Calculated properties

crystal  case  method  remark  result
Si–H bond cleavage in the silicon cluster model SiH(SiH3)F-H by HF2⁻ in aqueous solution  explicit solvation by 3 further H2O, 1 mol dm⁻³ etchant, by an associative mechanism  LC-ωPBE-D3(BJ)/SMD//B3LYP-D4  this method missed its lab check  Gibbs energy barrier at 25 °C (largest rise from the reactants or any minimum reached first) 57.5 kJ/mol; log10 of the Eyring rate per bond in s⁻¹ (25 °C, 1 mol/L of etchant) 2.7
hydrolysis of the Si–O bond of Si(CH3)(OH)2-OH (a low-k organosilicate cluster model) in aqueous solution  associative mechanism, in pure water, 3 extra water molecules treated explicitly  ωB97M-V/C-PCM//B3LYP-D4  this method missed its lab check  Gibbs energy barrier at 25 °C (largest rise from the reactants or any minimum reached first) 120.3 kJ/mol; log10 of the Eyring rate per bond in s⁻¹ (25 °C, in pure water) -8.3
aqueous-phase breaking of the Si–O bond in SiF-O by H3PO4 at a corner of the triangular prism Si6O9, on the edge linking its two triangles, the remaining corners H-terminated, as a cluster model of SiO2  microsolvated by 3 extra waters, 1 mol/L etchant, associative route, not the most favorable path found  PBE0-D3(BJ)/SMD//B3LYP-D4  this method missed its lab check  Gibbs energy barrier at 25 °C (largest rise from the reactants or any minimum reached first) 77.3 kJ/mol
H3PO4-induced splitting of Si(OH)3-OSi(OH)2F (SiO2 model cluster) at its Si–O bond under aqueous conditions  explicit solvation by 3 further H2O, 1 mol dm⁻³ etchant, by an associative mechanism  r2SCAN-D4/SMD//B3LYP-D4  this method missed its lab check  Gibbs energy barrier at 25 °C (largest rise from the reactants or any minimum reached first) 65.8 kJ/mol; log10 of the Eyring rate per bond in s⁻¹ (25 °C, 1 mol/L of etchant) 1.3
SiF3-CH2Cl cluster (modelling a low-k film, as deposited or after a plasma) undergoing Si-C bond cleavage by F⁻ in water  explicit solvation by 3 further H2O, 1 mol dm⁻³ etchant, by an associative mechanism  r2SCAN-D4/SMD//B3LYP-D4  this method missed its lab check  Gibbs energy barrier at 25 °C (largest rise from the reactants or any minimum reached first) 99.8 kJ/mol; log10 of the Eyring rate per bond in s⁻¹ (25 °C, 1 mol/L of etchant) -4.7
H3PO4-induced splitting of SiF3-OSi(OH)3 (SiO2 model cluster) at its Si–O bond under aqueous conditions  1 additional explicit water molecule(s), 1 M etchant, competing associative route other than the lowest path found  r2SCAN-D4/SMD//B3LYP-D4  this method missed its lab check; rough, as a constrained structure stands in for a saddle  Gibbs energy barrier at 25 °C (largest rise from the reactants or any minimum reached first) 47.7 kJ/mol
the aqueous cleavage of the Si-O bond of Si(OH)2F-OSi(OH)3 (a cluster model of SiO2) by F⁻  4 further explicit waters, etchant at 1 mol/L, associative path  LC-ωPBE-D3(BJ)/SMD//B3LYP-D4  this method missed its lab check  Gibbs energy barrier at 25 °C (largest rise from the reactants or any minimum reached first) 66.8 kJ/mol; log10 of the Eyring rate per bond in s⁻¹ (25 °C, 1 mol/L of etchant) 1.1
aqueous cleavage of the Si-C bond of Si(OH)3-CF3 (a cluster model of a low-k film, as made or after a plasma) by HF  explicit solvation by 3 further H2O, 1 mol dm⁻³ etchant, by an associative mechanism  PBE0-D3(BJ)/SMD//B3LYP-D4  this method missed its lab check  Gibbs energy barrier at 25 °C (largest rise from the reactants or any minimum reached first) 84.6 kJ/mol; log10 of the Eyring rate per bond in s⁻¹ (25 °C, 1 mol/L of etchant) -2.0